We ran r2SCAN meta-GGA on interstitial Si near the interface of HfO2/SiO2 on Si(001) (1.3 Å into the amorphous HfO2 from interface 2, the first interface of SiO2 with HfO2, bonded to 1 Hf + 3 O at charge +2, bonded to 3 O + 1 Si at charge 0) (remark: one site in one model; shallow levels aren't counted; includes a wider rearrangement of the stack; its depth differs with its charge) and found that its stable charge state at the Si VBM is 2 e and its q at EF = E_CBM of Si is 1 e.
When a surface Ge atom (bonded to Cl and 2 Ge, and to F of the adsorbate; 2.1 Å below the adsorbate-free surface's top heavy atom) beside reacted XeF2 (split into Xe (with no bond to the surface), F (on Ge and Si) and F (on Si)) on Cl-terminated Si0.5Ge0.5(100)-(2×1) (one Cl per dimer atom) (coverage 0.82 per nm²) is calculated with r²SCAN ΔSCF on r²SCAN+rVV10 geometries (remark: its lab check passed, but had no case like this; one random arrangement of the alloy; a 3p hole stands in for the 3d one; other products may be lower), the Ge 3d5/2 binding energy (referenced to the vacuum level of the adsorbate-free surface, calibrated to one measured line) is 36.70 eV, the ΔBE(Ge 3d5/2) vs. the substrate peak is 1.72 eV, the initial-state component of the Ge 3d5/2 binding energy shift with respect to the substrate line is 1.43 eV and the final-state term of ΔEB(Ge 3d5/2) relative to the substrate peak is 0.29 eV.
We ran rev-vdW-DF2 on Ti(cyclo[CCHCHCHCH]) adsorbed on Al-terminated γ-TiAl(110) precovered with 15.3 Al per nm² (1.37 nm² cell) (remark: the surface itself rearranges; the layer rearranges into a higher form than its reference, and a lower one may exist) and found that its shortest Ti-Al distance (adsorbate Ti, surface Al) is 2.69 Å, its shortest C-Al distance (adsorbate C, surface Al) is 1.99 Å, its largest Ti-C bond length inside the adsorbate is 2.38 Å and its longest intra-adsorbate C-C bond length is 1.44 Å.
When a sulfur-for-oxygen substitution neighboring a strontium-for-hafnium substitution in baddeleyite-type HfO2 (in its lowest form at each charge) is calculated with HSE06 hybrid DFT (remark: its two charges lie on unlike sites or axes; not checked against measurements), the Fermi level above EV at which the stable charge state changes between +2 and 0, for a hydrostatic volume change of -1.5% is 2.075 eV, the Fermi level above EV at which the stable charge state changes between +2 and 0, for a hydrostatic volume change of +1.5% is 2.132 eV, the Fermi level above EV at which the stable charge state changes between +2 and 0, with -2% biaxial strain in the (001) plane is 2.182 eV, the Fermi level above EV at which the stable charge state changes between +2 and 0, with +2% biaxial strain in the (001) plane is 2.109 eV, the thermodynamic transition level ε(+2/0) relative to the valence band maximum, uniaxial stress along [100] giving -1% strain is 2.101 eV and the thermodynamic transition level ε(+2/0) relative to the valence band maximum, uniaxial stress along [100] giving +1% strain is 2.100 eV.